Relaxed structures from a DFT study of Fe on Te's site in free-standing monolayer 2H-MoTe2

They can include metastable forms and reference structures, such as a clean host or a free molecule. Learned potentials proposed many of the starting structures, and made any amorphous part.

A slab (FeMo36Te71, charge +2), relaxed in r2SCAN+rVV10:
108
Lattice="21.2375 0 0 -10.6187 18.3922 0 0 0 20" pbc="T T F"
Te 0.002 2.046 8.098
Te 3.549 2.046 8.207
Te 17.692 2.046 8.206
Te -1.774 5.117 8.207
Te 1.777 5.117 8.207
Te -8.846 17.364 8.211
Te 8.849 17.364 8.21
Te 10.62 2.05 8.298
Te 7.082 2.055 8.292
Te 14.158 2.055 8.291
Te 5.313 5.112 8.278
Te 8.854 5.115 8.297
Te 12.386 5.115 8.297
Te 15.927 5.112 8.277
Te -3.548 8.173 8.291
Te 0.001 8.183 8.282
Te 3.551 8.172 8.293
Te 7.086 8.176 8.299
Te 10.62 8.176 8.298
Te 14.154 8.177 8.298
Te -5.313 11.238 8.299
Te -1.772 11.239 8.298
Te 1.775 11.239 8.298
Te 5.315 11.238 8.3
Te 8.852 11.235 8.299
Te 12.387 11.235 8.299
Te -7.086 14.299 8.292
Te -3.542 14.304 8.298
Te 0.001 14.306 8.301
Te 3.544 14.303 8.298
Te 7.088 14.299 8.293
Te 10.62 14.302 8.279
Te -5.302 17.367 8.281
Te -1.769 17.375 8.296
Te 1.771 17.375 8.296
Te 5.305 17.367 8.281
Mo 0.001 0.047 10.001
Mo 3.499 0.026 10.034
Mo 17.742 0.026 10.033
Mo -1.733 3.046 9.996
Mo 1.735 3.046 9.997
Mo 0.001 6.082 10.034
Mo 7.066 0.011 10.085
Mo 10.62 0.008 10.094
Mo 14.173 0.012 10.084
Mo 5.269 3.068 10.066
Mo 8.846 3.074 10.094
Mo 12.394 3.074 10.093
Mo 15.971 3.068 10.064
Mo -3.519 6.096 10.065
Mo 3.522 6.095 10.066
Mo 7.072 6.127 10.091
Mo 10.62 6.137 10.098
Mo 14.167 6.127 10.09
Mo -1.771 9.179 10.085
Mo 1.773 9.179 10.086
Mo 5.314 9.19 10.096
Mo 8.855 9.194 10.1
Mo 12.385 9.194 10.099
Mo 15.926 9.19 10.095
Mo -3.545 12.259 10.095
Mo 0.001 12.255 10.094
Mo 3.547 12.259 10.096
Mo 7.089 12.262 10.096
Mo 10.62 12.272 10.092
Mo 14.151 12.263 10.095
Mo -5.325 15.335 10.086
Mo -1.775 15.332 10.094
Mo 1.778 15.332 10.094
Mo 5.327 15.334 10.085
Mo -8.87 15.361 10.067
Mo 8.873 15.362 10.067
Fe 0.001 2.05 11.171
Te 3.454 2.041 11.849
Te 17.785 2.041 11.848
Te -1.724 5.038 11.848
Te 1.725 5.038 11.849
Te -8.887 17.446 11.849
Te 8.889 17.447 11.849
Te 7.05 2.056 11.875
Te 10.62 2.05 11.891
Te 14.19 2.056 11.874
Te 5.294 5.1 11.878
Te 8.846 5.112 11.893
Te 12.394 5.112 11.893
Te 15.945 5.1 11.876
Te -3.533 8.143 11.876
Te 0.001 8.133 11.859
Te 3.535 8.143 11.876
Te 7.08 8.17 11.894
Te 10.62 8.175 11.902
Te 14.16 8.17 11.893
Te -5.313 11.238 11.893
Te -1.771 11.227 11.887
Te 1.773 11.228 11.887
Te 5.315 11.238 11.893
Te 8.854 11.243 11.895
Te 12.386 11.243 11.894
Te -7.103 14.326 11.877
Te -3.551 14.311 11.886
Te 0.001 14.306 11.887
Te 3.553 14.311 11.887
Te 7.105 14.327 11.877
Te 10.62 14.324 11.88
Te -5.344 17.393 11.859
Te -1.779 17.38 11.886
Te 1.781 17.38 11.886
Te 5.347 17.393 11.858

A slab (FeMo36Te71, charge +2, net moment 4 μB), relaxed in r2SCAN+rVV10:
108
Lattice="21.2375 0 0 -10.6187 18.3922 0 0 0 20" pbc="T T F"
Te -0.004 2.045 8.105
Te 3.542 2.056 8.192
Te 17.688 2.05 8.182
Te -1.779 5.111 8.182
Te 1.782 5.105 8.186
Te -8.856 17.358 8.187
Te 8.854 17.36 8.182
Te 7.077 2.05 8.275
Te 10.616 2.05 8.295
Te 14.156 2.051 8.27
Te 5.308 5.112 8.278
Te 8.85 5.113 8.294
Te 12.384 5.109 8.293
Te 15.926 5.107 8.282
Te -3.549 8.169 8.271
Te -0.002 8.174 8.27
Te 3.549 8.17 8.277
Te 7.082 8.173 8.293
Te 10.617 8.176 8.302
Te 14.155 8.174 8.292
Te -5.317 11.237 8.294
Te -1.772 11.24 8.28
Te 1.772 11.237 8.278
Te 5.311 11.237 8.297
Te 8.85 11.236 8.292
Te 12.384 11.235 8.293
Te -7.085 14.299 8.274
Te -3.543 14.3 8.279
Te -0.001 14.306 8.287
Te 3.542 14.301 8.276
Te 7.083 14.297 8.276
Te 10.613 14.306 8.28
Te -5.312 17.37 8.264
Te -1.769 17.375 8.28
Te 1.767 17.371 8.28
Te 5.306 17.37 8.27
Mo -0.004 0.057 9.944
Mo -1.731 3.039 9.94
Mo 3.484 0.03 10.007
Mo 17.758 0.03 10.006
Mo 1.712 3.037 9.95
Mo 0.004 6.062 10.008
Mo 7.067 0.007 10.067
Mo 10.619 0.002 10.083
Mo 14.161 0.017 10.068
Mo 15.965 3.041 10.052
Mo 5.274 3.055 10.054
Mo 8.834 3.069 10.088
Mo 12.401 3.063 10.088
Mo -3.503 6.105 10.051
Mo 3.502 6.104 10.054
Mo 7.073 6.127 10.088
Mo 10.62 6.132 10.097
Mo 14.156 6.13 10.086
Mo -5.304 9.183 10.087
Mo -1.784 9.184 10.067
Mo 1.776 9.184 10.068
Mo 5.31 9.186 10.089
Mo 8.845 9.199 10.097
Mo 12.391 9.194 10.096
Mo -3.54 12.259 10.082
Mo 0.004 12.254 10.079
Mo 3.532 12.264 10.083
Mo 7.088 12.265 10.088
Mo 10.617 12.267 10.087
Mo 14.146 12.27 10.087
Mo -5.322 15.33 10.067
Mo -1.781 15.332 10.078
Mo 1.78 15.326 10.079
Mo 5.32 15.325 10.068
Mo -8.855 15.362 10.052
Mo 8.848 15.374 10.053
Fe -0.02 2.043 11.551
Te 3.435 2.041 11.814
Te 17.801 2.036 11.818
Te -1.713 5.018 11.814
Te 1.714 5.018 11.823
Te -0.003 8.118 11.827
Te -5.36 17.397 11.832
Te 5.356 17.399 11.827
Te -8.901 17.461 11.813
Te 8.897 17.466 11.821
Te 7.041 2.044 11.868
Te 10.616 2.045 11.88
Te 14.193 2.046 11.872
Te 5.28 5.095 11.859
Te 8.841 5.107 11.891
Te 12.395 5.103 11.89
Te 15.954 5.091 11.85
Te -3.526 8.139 11.869
Te 3.525 8.142 11.868
Te 7.072 8.168 11.893
Te 10.617 8.176 11.895
Te 14.166 8.169 11.891
Te -5.312 11.239 11.878
Te -1.768 11.226 11.873
Te 1.767 11.223 11.877
Te 5.306 11.24 11.879
Te 8.85 11.249 11.893
Te 12.385 11.247 11.89
Te -7.099 14.335 11.868
Te -3.554 14.311 11.874
Te -0.002 14.306 11.87
Te 3.552 14.313 11.878
Te 7.097 14.333 11.868
Te 10.614 14.338 11.855
Te -1.784 17.378 11.873
Te 1.782 17.375 11.873

A slab (FeMo36Te71, net moment 4 μB), relaxed in r2SCAN+rVV10:
108
Lattice="21.2375 0 0 -10.6187 18.3922 0 0 0 20" pbc="T T F"
Te -1.787 5.174 8.128
Te -8.801 17.324 8.13
Te -0.033 2.024 8.177
Te 3.521 2.048 8.202
Te 17.674 2.046 8.169
Te 1.764 5.091 8.199
Te -3.549 8.199 8.236
Te -1.764 11.252 8.248
Te -7.063 14.286 8.237
Te -3.526 14.305 8.249
Te 8.837 17.348 8.168
Te 7.069 2.049 8.264
Te 10.613 2.049 8.287
Te 14.152 2.051 8.257
Te 5.292 5.099 8.283
Te 8.838 5.107 8.278
Te 12.379 5.109 8.27
Te 15.925 5.112 8.262
Te 0.004 8.189 8.253
Te 3.539 8.163 8.262
Te 7.072 8.165 8.278
Te 10.61 8.169 8.285
Te 14.151 8.176 8.259
Te -5.307 11.242 8.266
Te 1.778 11.245 8.26
Te 5.311 11.232 8.286
Te 8.845 11.232 8.27
Te 12.386 11.233 8.26
Te 0.01 14.312 8.273
Te 3.546 14.306 8.264
Te 7.082 14.296 8.257
Te 10.62 14.302 8.263
Te -5.295 17.367 8.255
Te -1.761 17.376 8.261
Te 1.774 17.376 8.265
Te 5.315 17.374 8.268
Mo -1.801 3.16 9.909
Mo -10.556 18.315 9.908
Mo 3.492 0.003 9.996
Mo 17.754 0.033 10.005
Mo 1.704 3.032 9.976
Mo 15.956 3.045 10.031
Mo -3.502 6.147 10.015
Mo -0.022 6.088 9.994
Mo 3.491 6.11 10.049
Mo -1.784 9.207 10.037
Mo -5.307 15.31 10.039
Mo -8.817 15.352 10.017
Mo 8.844 15.362 10.032
Mo 7.086 0.008 10.052
Mo 14.16 0.016 10.055
Mo 5.267 3.035 10.05
Mo 8.827 3.068 10.073
Mo 12.4 3.072 10.068
Mo 7.069 6.126 10.074
Mo 10.612 6.12 10.074
Mo 14.151 6.139 10.055
Mo 1.78 9.198 10.05
Mo 5.3 9.175 10.072
Mo 8.836 9.196 10.074
Mo 12.393 9.199 10.064
Mo 15.927 9.189 10.051
Mo -3.527 12.269 10.051
Mo 0.004 12.254 10.055
Mo 3.535 12.268 10.066
Mo 7.09 12.268 10.068
Mo 10.621 12.251 10.056
Mo 14.152 12.264 10.052
Mo -1.774 15.334 10.056
Mo 1.787 15.337 10.063
Mo 5.324 15.321 10.054
Mo 0.003 18.385 10.066
Fe -0.155 1.954 11.398
Te 3.428 2.016 11.812
Te 17.805 2.068 11.799
Te 1.688 5.029 11.812
Te -1.742 5.079 11.811
Te 5.269 5.087 11.841
Te 15.958 5.108 11.809
Te -0.008 8.143 11.801
Te -3.531 8.165 11.836
Te -5.306 11.242 11.838
Te -1.767 11.236 11.847
Te -7.083 14.317 11.837
Te -3.542 14.309 11.848
Te 0.004 14.307 11.843
Te 10.632 14.332 11.809
Te -8.863 17.41 11.812
Te -5.341 17.38 11.804
Te 5.357 17.398 11.811
Te 8.921 17.451 11.8
Te 7.043 2.038 11.857
Te 10.617 2.045 11.854
Te 14.192 2.052 11.852
Te 8.836 5.104 11.872
Te 12.397 5.111 11.864
Te 3.516 8.146 11.856
Te 7.068 8.166 11.872
Te 10.618 8.174 11.859
Te 14.164 8.174 11.857
Te 1.769 11.234 11.856
Te 5.309 11.238 11.853
Te 8.854 11.246 11.865
Te 12.391 11.245 11.857
Te 3.554 14.315 11.859
Te 7.103 14.33 11.851
Te -1.775 17.373 11.857
Te 1.785 17.378 11.859

A slab (FeMo36Te71, net moment 4 μB), relaxed in r2SCAN+rVV10:
108
Lattice="21.2375 0 0 -10.6187 18.3922 0 0 0 20" pbc="T T F"
Te 3.605 2.024 8.128
Te 17.628 2.023 8.126
Te 7.104 2.038 8.239
Te 14.13 2.039 8.238
Te -0.003 2.082 8.176
Te -1.786 5.133 8.164
Te 1.783 5.126 8.169
Te -8.862 17.382 8.2
Te 8.862 17.383 8.203
Te 10.617 2.04 8.266
Te 5.313 5.109 8.262
Te 8.853 5.114 8.262
Te 12.381 5.114 8.262
Te 15.922 5.11 8.261
Te -3.551 8.177 8.258
Te -0.001 8.168 8.267
Te 3.548 8.175 8.26
Te 7.083 8.182 8.273
Te 10.617 8.184 8.286
Te 14.152 8.182 8.272
Te -5.318 11.242 8.287
Te -1.773 11.233 8.267
Te 1.772 11.233 8.268
Te 5.316 11.241 8.288
Te 8.852 11.249 8.282
Te 12.383 11.249 8.281
Te -7.089 14.309 8.265
Te -3.54 14.294 8.263
Te -0.001 14.292 8.274
Te 3.538 14.294 8.264
Te 7.088 14.309 8.266
Te 10.618 14.323 8.282
Te -5.298 17.358 8.253
Te -1.763 17.357 8.252
Te 1.761 17.357 8.252
Te 5.297 17.358 8.253
Mo 1.866 3.042 9.907
Mo 19.362 3.053 9.902
Mo 3.515 0.037 9.994
Mo 7.093 0.005 10.039
Mo 14.142 0.005 10.039
Mo 17.721 0.038 9.994
Mo 0.005 0.072 9.976
Mo 5.303 3.026 10.016
Mo 15.931 3.026 10.015
Mo -3.51 6.117 10.03
Mo -0.002 6.066 10.003
Mo 3.508 6.114 10.032
Mo 8.844 3.068 10.054
Mo 12.391 3.068 10.054
Mo 7.087 6.132 10.058
Mo 10.617 6.127 10.067
Mo 14.148 6.133 10.057
Mo -1.782 9.185 10.056
Mo 1.78 9.185 10.056
Mo 5.308 9.183 10.071
Mo 8.843 9.206 10.077
Mo 12.392 9.206 10.077
Mo 15.927 9.184 10.07
Mo -0.001 12.242 10.065
Mo -3.534 12.26 10.069
Mo 3.532 12.26 10.069
Mo 7.09 12.278 10.075
Mo 10.618 12.274 10.077
Mo 14.145 12.278 10.074
Mo -5.313 15.318 10.053
Mo -1.777 15.325 10.059
Mo 1.776 15.325 10.059
Mo 5.312 15.318 10.053
Mo -8.846 15.378 10.05
Mo 8.845 15.377 10.051
Mo -0.001 18.378 10.053
Fe -0.008 2.229 11.389
Te 3.498 2.033 11.81
Te 7.065 2.04 11.837
Te 10.618 2.039 11.842
Te 14.17 2.041 11.836
Te 17.737 2.036 11.808
Te -1.739 5.005 11.798
Te 1.733 5.002 11.798
Te 5.292 5.082 11.812
Te 15.944 5.083 11.81
Te -0.001 8.117 11.813
Te -0.001 14.299 11.848
Te 10.618 14.351 11.844
Te -5.334 17.392 11.805
Te -1.775 17.37 11.849
Te 1.774 17.37 11.849
Te 5.333 17.393 11.805
Te -8.878 17.48 11.812
Te 8.881 17.481 11.81
Te 8.844 5.103 11.858
Te 12.391 5.103 11.858
Te -3.531 8.14 11.851
Te 3.528 8.139 11.852
Te 7.075 8.165 11.866
Te 10.618 8.174 11.863
Te 14.16 8.166 11.866
Te -5.312 11.24 11.857
Te -1.77 11.221 11.861
Te 1.768 11.221 11.861
Te 5.31 11.239 11.858
Te 8.85 11.253 11.874
Te 12.386 11.253 11.874
Te -7.093 14.339 11.857
Te -3.545 14.308 11.858
Te 3.543 14.308 11.858
Te 7.092 14.339 11.857

A slab (FeMo36Te71, net moment 2 μB), relaxed in r2SCAN+rVV10:
108
Lattice="21.2375 0 0 -10.6187 18.3922 0 0 0 20" pbc="T T F"
Te -1.798 5.231 8.101
Te -8.756 17.286 8.101
Te -0.081 1.997 8.213
Te 17.667 2.054 8.194
Te -3.552 8.226 8.24
Te -7.041 14.269 8.24
Te 8.842 17.339 8.193
Te 3.472 2.05 8.261
Te 7.051 2.052 8.296
Te 10.606 2.052 8.312
Te 14.153 2.057 8.288
Te 1.742 5.046 8.26
Te 5.275 5.089 8.314
Te 8.822 5.103 8.308
Te 12.368 5.107 8.292
Te 15.918 5.119 8.274
Te 3.533 8.146 8.294
Te 0.011 8.196 8.269
Te 7.061 8.154 8.307
Te 10.598 8.162 8.301
Te 14.144 8.178 8.27
Te -5.3 11.246 8.267
Te 1.787 11.247 8.284
Te 5.31 11.225 8.31
Te 8.837 11.222 8.29
Te 12.384 11.226 8.27
Te -1.752 11.262 8.262
Te -3.512 14.31 8.262
Te 0.023 14.319 8.291
Te 3.558 14.311 8.295
Te 7.088 14.294 8.287
Te 10.622 14.292 8.273
Te -5.285 17.37 8.271
Te -1.755 17.382 8.286
Te 1.783 17.384 8.295
Te 5.325 17.38 8.294
Mo -1.836 3.253 9.906
Mo -10.49 18.24 9.906
Mo 17.754 0.034 10.041
Mo 1.628 2.983 10.037
Mo -0.039 6.101 10.015
Mo -3.513 6.176 10.016
Mo -1.78 9.218 10.048
Mo -8.797 15.328 10.016
Mo -5.296 15.307 10.049
Mo -7.124 18.374 10.016
Mo 7.086 0.006 10.077
Mo 10.626 0 10.093
Mo 14.176 0.02 10.085
Mo 5.246 3.032 10.087
Mo 8.819 3.065 10.102
Mo 12.393 3.073 10.094
Mo 15.959 3.062 10.056
Mo 3.479 6.093 10.086
Mo 7.053 6.115 10.106
Mo 10.602 6.12 10.097
Mo 14.146 6.143 10.068
Mo 1.778 9.199 10.075
Mo 5.293 9.17 10.1
Mo 8.832 9.188 10.096
Mo 12.384 9.194 10.076
Mo 15.922 9.203 10.058
Mo 10.622 12.245 10.067
Mo -7.077 12.254 10.058
Mo -3.524 12.271 10.061
Mo 0.011 12.264 10.074
Mo 3.543 12.269 10.092
Mo 7.088 12.261 10.092
Mo -1.762 15.335 10.075
Mo 1.793 15.34 10.089
Mo 5.335 15.332 10.084
Mo 8.861 15.355 10.055
Fe -0.498 1.756 11.273
Te 3.394 1.998 11.843
Te 17.817 2.09 11.827
Te 1.657 5.007 11.842
Te -1.77 5.135 11.832
Te 15.957 5.132 11.822
Te -3.538 8.186 11.843
Te -0.013 8.152 11.824
Te -7.069 14.3 11.844
Te 10.652 14.319 11.822
Te -8.827 17.357 11.832
Te -5.335 17.37 11.825
Te 8.948 17.451 11.826
Te 7.031 2.033 11.885
Te 10.613 2.047 11.883
Te 14.194 2.064 11.874
Te 5.253 5.077 11.882
Te 8.829 5.102 11.899
Te 12.394 5.116 11.883
Te 3.506 8.138 11.883
Te 7.062 8.161 11.898
Te 10.616 8.173 11.88
Te 14.162 8.18 11.865
Te -5.301 11.245 11.851
Te -1.765 11.243 11.86
Te 1.771 11.237 11.877
Te 5.31 11.233 11.882
Te 8.857 11.241 11.883
Te 12.395 11.24 11.865
Te -3.535 14.308 11.861
Te 0.011 14.311 11.868
Te 3.563 14.318 11.883
Te 7.115 14.326 11.873
Te -1.771 17.372 11.879
Te 1.792 17.384 11.884
Te 5.364 17.402 11.851

A slab (FeMo36Te71, net moment 6 μB), relaxed in r2SCAN+rVV10:
108
Lattice="21.2375 0 0 -10.6187 18.3922 0 0 0 20" pbc="T T F"
Te -1.774 5.162 8.136
Te -8.806 17.342 8.141
Te -0.003 2.045 8.208
Te 3.583 2.025 8.157
Te 7.096 2.044 8.245
Te 17.655 2.024 8.155
Te 15.929 5.111 8.246
Te 1.777 5.152 8.163
Te 0.004 8.194 8.245
Te 3.55 8.188 8.242
Te 7.075 14.292 8.247
Te 8.815 17.344 8.165
Te 5.285 17.354 8.227
Te 10.618 2.044 8.266
Te 14.148 2.046 8.253
Te 5.307 5.106 8.261
Te 8.853 5.111 8.267
Te 12.388 5.11 8.27
Te -3.544 8.179 8.26
Te 7.083 8.175 8.267
Te 10.618 8.174 8.274
Te 14.156 8.177 8.269
Te -5.31 11.24 8.271
Te -1.771 11.249 8.254
Te 1.772 11.248 8.256
Te 5.311 11.238 8.265
Te 8.851 11.239 8.27
Te 12.39 11.236 8.269
Te -7.075 14.297 8.257
Te -3.532 14.298 8.255
Te -0.001 14.304 8.261
Te 3.534 14.3 8.255
Te 10.623 14.307 8.252
Te -5.292 17.363 8.252
Te -1.761 17.367 8.256
Te 1.762 17.367 8.254
Mo 1.838 3.095 9.915
Mo 19.397 3.13 9.899
Mo 10.646 18.31 9.906
Mo 3.509 0.011 9.997
Mo 7.093 0.008 10.044
Mo 17.688 0 9.993
Mo 5.296 3.03 10.024
Mo 15.957 3.055 10.021
Mo -3.504 6.1 10.024
Mo -0.012 6.106 9.995
Mo 3.506 6.14 10.023
Mo -1.767 9.206 10.044
Mo 1.784 9.199 10.042
Mo -5.301 15.317 10.045
Mo 5.311 15.328 10.039
Mo -8.846 15.371 10.026
Mo 8.842 15.35 10.022
Mo 3.541 18.386 10.039
Mo 8.845 3.066 10.059
Mo 12.389 3.063 10.06
Mo 7.081 6.13 10.055
Mo 10.621 6.131 10.067
Mo 14.17 6.128 10.057
Mo 5.308 9.193 10.058
Mo 8.849 9.198 10.067
Mo 12.388 9.194 10.069
Mo 15.927 9.193 10.063
Mo -3.533 12.263 10.06
Mo 0 12.26 10.055
Mo 3.539 12.264 10.056
Mo 7.078 12.264 10.059
Mo 10.624 12.268 10.057
Mo 14.155 12.263 10.063
Mo -1.771 15.327 10.056
Mo 1.769 15.327 10.053
Mo 0.004 18.39 10.057
Fe -0.016 2.048 11.369
Te 3.465 2.038 11.802
Te 7.058 2.043 11.843
Te 14.189 2.042 11.83
Te 17.782 2.033 11.787
Te -1.718 5.04 11.812
Te 1.729 5.046 11.793
Te 5.278 5.09 11.81
Te 15.961 5.09 11.825
Te -3.522 8.145 11.831
Te 0.006 8.147 11.808
Te 3.53 8.157 11.844
Te 1.771 11.234 11.847
Te -7.094 14.332 11.836
Te 0.001 14.304 11.848
Te 3.546 14.31 11.845
Te 7.091 14.328 11.836
Te 10.62 14.343 11.82
Te -8.881 17.448 11.815
Te -5.332 17.388 11.806
Te -1.773 17.373 11.849
Te 1.778 17.372 11.847
Te 5.325 17.377 11.819
Te 8.882 17.446 11.782
Te 10.618 2.041 11.853
Te 8.842 5.106 11.857
Te 12.398 5.105 11.855
Te 7.073 8.168 11.856
Te 10.617 8.174 11.864
Te 14.165 8.168 11.86
Te -5.307 11.241 11.855
Te -1.766 11.234 11.853
Te 5.308 11.24 11.852
Te 12.387 11.247 11.86
Te 8.851 11.25 11.855
Te -3.541 14.308 11.853

A slab (FeMo36Te71, charge +1, net moment 3 μB), relaxed in r2SCAN+rVV10:
108
Lattice="21.2375 0 0 -10.6187 18.3922 0 0 0 20" pbc="T T F"
Te 0 2.043 8.113
Te 3.546 2.055 8.188
Te 17.692 2.055 8.189
Te -1.782 5.109 8.188
Te 1.783 5.109 8.188
Te -8.854 17.36 8.188
Te 8.854 17.36 8.188
Te 7.081 2.052 8.274
Te 10.619 2.05 8.296
Te 14.157 2.052 8.274
Te 5.311 5.11 8.282
Te 8.852 5.113 8.289
Te 12.387 5.113 8.289
Te 15.927 5.11 8.282
Te -3.547 8.172 8.273
Te 0 8.174 8.272
Te 3.548 8.172 8.273
Te 7.084 8.175 8.289
Te 10.619 8.175 8.301
Te 14.154 8.175 8.289
Te -5.314 11.237 8.296
Te -1.773 11.24 8.278
Te 1.774 11.24 8.278
Te 5.315 11.237 8.296
Te 8.851 11.237 8.29
Te 12.386 11.237 8.29
Te -7.085 14.3 8.274
Te -3.542 14.303 8.278
Te 0 14.306 8.29
Te 3.542 14.303 8.278
Te 7.086 14.3 8.274
Te 10.619 14.305 8.283
Te -5.309 17.371 8.273
Te -1.768 17.374 8.278
Te 1.769 17.374 8.278
Te 5.31 17.371 8.273
Mo 0 0.052 9.948
Mo -1.724 3.04 9.948
Mo 1.724 3.04 9.947
Mo 3.481 0.035 10.009
Mo 17.757 0.035 10.01
Mo 0 6.063 10.009
Mo 7.075 0.014 10.067
Mo 14.163 0.014 10.067
Mo 5.273 3.047 10.053
Mo 15.965 3.048 10.053
Mo 8.836 3.072 10.084
Mo 12.402 3.072 10.084
Mo -3.505 6.108 10.052
Mo 3.506 6.108 10.052
Mo 7.08 6.131 10.083
Mo 10.619 6.127 10.092
Mo 14.159 6.131 10.083
Mo -1.779 9.186 10.066
Mo 1.78 9.186 10.066
Mo 5.308 9.181 10.084
Mo 8.846 9.199 10.092
Mo 12.392 9.198 10.092
Mo 15.93 9.181 10.084
Mo 0 12.249 10.076
Mo -3.537 12.264 10.08
Mo 3.537 12.264 10.08
Mo 7.092 12.27 10.085
Mo 10.619 12.262 10.084
Mo 14.146 12.27 10.085
Mo -5.323 15.324 10.067
Mo -1.78 15.334 10.077
Mo 1.781 15.333 10.077
Mo 5.323 15.324 10.067
Mo -8.851 15.369 10.054
Mo 8.851 15.369 10.054
Mo 0 18.39 10.08
Fe 0 2.042 11.541
Te 3.438 2.042 11.818
Te 17.8 2.042 11.818
Te -1.716 5.023 11.817
Te 1.716 5.023 11.817
Te 0 8.121 11.825
Te -5.355 17.398 11.825
Te 5.355 17.398 11.826
Te -8.896 17.461 11.818
Te 8.897 17.461 11.818
Te 7.047 2.048 11.866
Te 10.619 2.046 11.871
Te 14.192 2.048 11.866
Te 5.286 5.096 11.85
Te 8.843 5.108 11.886
Te 12.396 5.108 11.886
Te 15.952 5.096 11.85
Te -3.526 8.144 11.865
Te 3.526 8.144 11.865
Te 7.075 8.17 11.886
Te 10.619 8.175 11.886
Te 14.164 8.17 11.886
Te -5.31 11.239 11.871
Te -1.769 11.226 11.871
Te 1.769 11.226 11.871
Te 5.311 11.239 11.871
Te 8.851 11.247 11.887
Te 12.387 11.247 11.886
Te -7.098 14.332 11.867
Te -3.551 14.313 11.871
Te 0 14.305 11.863
Te 3.551 14.313 11.871
Te 7.099 14.332 11.866
Te 10.619 14.333 11.851
Te -1.782 17.377 11.871
Te 1.782 17.377 11.871

A slab (FeMo36Te71, charge +1, net moment 5 μB), relaxed in r2SCAN+rVV10:
108
Lattice="21.2375 0 0 -10.6187 18.3922 0 0 0 20" pbc="T T F"
Te -1.782 5.168 8.132
Te -8.8 17.326 8.126
Te -0.024 2.024 8.161
Te 17.683 2.047 8.181
Te 3.526 2.052 8.201
Te 1.77 5.098 8.197
Te -3.545 8.192 8.249
Te -7.065 14.29 8.247
Te 8.835 17.349 8.168
Te 7.076 2.052 8.263
Te 10.615 2.05 8.28
Te 14.157 2.056 8.261
Te 5.297 5.102 8.278
Te 8.843 5.111 8.28
Te 12.385 5.111 8.277
Te 15.929 5.115 8.26
Te 0.006 8.188 8.255
Te 3.545 8.168 8.262
Te 7.079 8.167 8.279
Te 10.613 8.17 8.28
Te 14.153 8.178 8.266
Te -5.306 11.24 8.269
Te 1.78 11.246 8.262
Te 5.312 11.232 8.278
Te 8.849 11.233 8.274
Te 12.391 11.231 8.265
Te -1.764 11.253 8.252
Te -3.525 14.304 8.252
Te 0.008 14.31 8.268
Te 3.546 14.306 8.264
Te 7.086 14.296 8.259
Te 10.625 14.3 8.256
Te -5.296 17.369 8.256
Te -1.76 17.378 8.263
Te 1.774 17.377 8.266
Te 5.308 17.371 8.251
Mo -1.77 3.158 9.913
Mo -10.551 18.323 9.901
Mo 3.488 0.009 9.997
Mo 17.733 0.016 10.004
Mo 1.703 3.036 9.972
Mo 5.272 3.04 10.05
Mo 15.962 3.058 10.035
Mo -3.499 6.128 10.026
Mo -0.016 6.083 9.998
Mo 3.498 6.113 10.049
Mo -1.777 9.209 10.044
Mo -5.303 15.314 10.043
Mo -8.831 15.362 10.022
Mo 8.858 15.36 10.03
Mo 7.085 0.011 10.054
Mo 10.625 0.001 10.067
Mo 14.171 0.013 10.054
Mo 8.836 3.07 10.074
Mo 12.395 3.067 10.071
Mo 7.069 6.125 10.075
Mo 10.617 6.128 10.077
Mo 14.162 6.139 10.063
Mo 1.782 9.198 10.053
Mo 5.307 9.182 10.072
Mo 8.847 9.195 10.076
Mo 12.387 9.194 10.071
Mo 15.929 9.191 10.061
Mo -3.53 12.268 10.057
Mo 0.006 12.259 10.058
Mo 3.544 12.267 10.066
Mo 7.083 12.264 10.068
Mo 10.628 12.258 10.06
Mo 14.155 12.263 10.06
Mo -1.769 15.334 10.059
Mo 1.78 15.333 10.062
Mo 5.326 15.331 10.052
Fe -0.118 1.957 11.444
Te 3.431 2.024 11.811
Te 17.813 2.06 11.791
Te 1.699 5.032 11.814
Te -1.729 5.07 11.824
Te 5.273 5.089 11.845
Te 15.961 5.107 11.827
Te -0.002 8.141 11.807
Te -3.525 8.16 11.84
Te -7.085 14.324 11.839
Te 7.106 14.331 11.847
Te 10.633 14.333 11.822
Te -8.868 17.423 11.819
Te -5.341 17.386 11.807
Te 5.35 17.393 11.824
Te 8.918 17.455 11.792
Te 7.048 2.042 11.859
Te 10.618 2.045 11.863
Te 14.196 2.053 11.851
Te 8.84 5.107 11.874
Te 12.399 5.109 11.867
Te 3.523 8.15 11.857
Te 7.073 8.168 11.873
Te 10.618 8.174 11.872
Te 14.165 8.176 11.865
Te -5.304 11.243 11.851
Te -1.765 11.238 11.854
Te 1.773 11.236 11.857
Te 5.31 11.238 11.862
Te 8.855 11.248 11.865
Te 12.393 11.244 11.864
Te -3.539 14.311 11.854
Te 0.004 14.308 11.851
Te 3.556 14.316 11.857
Te -1.773 17.376 11.858
Te 1.788 17.379 11.857
